First-principles data

Formula	Space group	System	Theory	Work function [eV]
(01-15) Zr2Mn3Ni surface	R-3m	-	r2SCAN	3.8
(02-21) NiCuSb2 surface	P-3m1	spin-paired calculation	r2SCAN	4.6
(331) LiIrIn2 surface	Fm-3m	-	r2SCAN	3.8
(001) Zr3OsO surface	Cmcm	-	r2SCAN	3.3
(111) SrAu2Ga2 surface	P4/nmm	-	r2SCAN	3.7
LaPdBi2	P4/nmm	(100) surface	r2SCAN+rVV10	3.8
In2AsSe	P4/mmm	(100) surface	PBEsol	4.2
(101) NiRhSn4 surface	P4/mmm	spin-paired calculation	r2SCAN	4.4
(01-12) Pd6Te surface	R-3m	-	r2SCAN	4.7
(101) TiTe3 surface	P21/m	-	r2SCAN+D4	4.6
(01-15) Ca3Ag2Al7 surface	R-3m	-	r2SCAN	3.5
NiIr2	Immm	(001) surface, no spin	r2SCAN	4.9
Nd2Rh4In3	C2/m	(010) surface	r2SCAN	3.7
(131) ZnTi5N6 surface	C2/m	-	r2SCAN	2.9
(22-43) Ti11B24As surface	R-3m	-	r2SCAN	4.4
(110) MoSi2-type Au2Al surface	-	-	r2SCAN+rVV10	4.8
ZrRuSi	P-62m	(20-21) surface	PBEsol	4.2
(100) fct FePt surface	-	-	r2SCAN	4.5
(311) V2TcRu surface	Fm-3m	-	r2SCAN	4.0
(310) Nb4NiGa surface	P4/mcc	spin-paired calculation	r2SCAN	4.1
(103) Dy2PtAl4Si2 surface	I4/mmm	-	r2SCAN	3.2
Li2Ba4Cd3P6	Cmcm	(011) surface	r2SCAN	2.5
(010) Ca2LaIr surface	Pnma	-	r2SCAN+rVV10	2.7
(103) WReB surface	Fmmm	-	r2SCAN	5.0
(112) HfTaPd6 surface	P4/mmm	-	r2SCAN	4.7
Sc6O	P-31m	(2-1-11) surface	PBEsol	3.4
(111) antiperovskite Ni3ZnN surface	-	spin-paired calculation	r2SCAN	5.3
(001) ZrVMo surface	Imma	-	r2SCAN	3.6
(031) Sr3Pd2Ga9 surface	Immm	-	r2SCAN+rVV10	3.3
silver subfluoride (Ag2F)	P-3m1	(10-10) surface	r2SCAN+rVV10	5.1
(112) V2Rh5Ge surface	P4/mmm	-	r2SCAN	4.7
(301) Zr2ZnGa2 surface	P4/mbm	-	r2SCAN	4.0